| formula | case | theory | remark | result |
|---|---|---|---|---|
| amorphous SiO2 with 4.1 OH per nm² | reaction O-SiCl3* + H2O → O-SiCl2(OH)* + HCl (co-reactant's ligand exchange; following O-H* + SiCl4 → O-SiCl3* + HCl; the grafted Si is bonded to one O of the surface), 1.45 nm² cell | rev-vdW-DF2//r2SCAN+rVV10 | not checked against measurements; one patch of a glass that a learned potential made | adsorption energy before reaction (negative if bound) -0.51 eV; ΔE_rxn from the separated reactants to the separated products -0.05 eV; reaction energy at the most stable site found, from separated reactants to separated products -0.28 eV; energy of reaction from isolated reactants to adsorbed products, before any product desorbs -0.38 eV; energy cost of desorbing the gaseous product from the surface 0.33 eV |
| hydroxylated m-ZrO2(-111) with 4.5 bridging OH groups per nm² | reaction OH* + aniline → NHPh* + H2O (surface group's replacement), 1.33 nm² cell | rev-vdW-DF2//r2SCAN+rVV10 | not checked against measurements | adsorption energy before reaction (negative if bound) -1.25 eV |
| Si(100)-2×1 with the dangling bond of every dimer atom saturated by one H | etch step (*Si)2(*SiH)Si(OCH3) + H2O(g) → (*Si)2Si(OCH3)(OH) + *SiH2 (H2O breaking the Si-Si dimer bond), 1.18 nm² cell | HSE06-D3(BJ)//r2SCAN+rVV10 with a ωB97M-V cluster correction | not checked against measurements | reactant adsorption energy (negative if bound) -0.32 eV; energy of the product state with respect to the non-interacting reactants -1.12 eV |
| adsorbate-free Mo(110) | etch step CH3Cl(g) → CH3 (on 3 Mo) + Cl (on 3 Mo) (CH3Cl breaking its C-Cl bond), 1.12 nm² cell | rev-vdW-DF2//r2SCAN+rVV10 | not checked against measurements; its electronic state is in doubt | adsorption energy before reaction (negative if bound) -0.71 eV |
| wurtzite-phase ZnO (10-10) surface without adsorbates | etch step CHF3(g) → CHF2 (on 1 O) + F (on 2 Zn) (CHF3 breaking its C-F bond), 1.34 nm² cell | HSE06-D3(BJ)//r2SCAN+rVV10 | not checked against measurements | reactant adsorption energy (negative if bound) -0.47 eV; energy of the product state with respect to the non-interacting reactants -0.94 eV |
| amorphous InGaZnO4 with 6.9 OH per nm² | reaction O-Si(OEt)3* + H2O → O-Si(OH)(OEt)2* + EtOH (co-reactant's ligand exchange; following O-H* + Si(OEt)4 → O-Si(OEt)3* + EtOH; the grafted Si is bonded to one O of the surface), 1.16 nm² cell | RPBE//r2SCAN+rVV10 | not checked against measurements; one patch of a glass that a learned potential made | adsorption energy before reaction (negative if bound) -0.21 eV; ΔE_rxn from the separated reactants to the separated products -0.24 eV; reaction energy at the most stable site found, from separated reactants to separated products -0.37 eV; energy of reaction from isolated reactants to adsorbed products, before any product desorbs -0.17 eV; energy cost of desorbing the gaseous product from the surface -0.07 eV |
| monolayer MoS2, with one top S in 16 missing | etch step HCl(g) → Cl (on 1 Mo) + H (on 2 Mo) (HCl splitting its H-Cl bond, starting over Mo and S), 1.40 nm² cell | rev-vdW-DF2//r2SCAN+rVV10 | not checked against measurements | adsorption energy before reaction (negative if bound) -0.23 eV; reaction energy ΔE_r from the isolated reactants to the product -0.10 eV |
| hydrogen-passivated germanium (110) surface | reaction Si2H6(g) + H* → SiH3* + SiH4(g) (exchange with a surface group; the molecule's Si atom gives one of its own H atoms to the leaving group, and takes the surface's) at a surface Ge atom, 1.36 nm² cell | ωB97M-V//r2SCAN+rVV10 with a CCSD(T) cluster correction | not checked against measurements | adsorption energy before reaction (negative if bound) -0.30 eV; ΔE_rxn from the separated reactants to the separated products -0.43 eV; energy of reaction from isolated reactants to adsorbed products, before any product desorbs -0.62 eV; energy cost of desorbing the gaseous product from the surface 0.20 eV |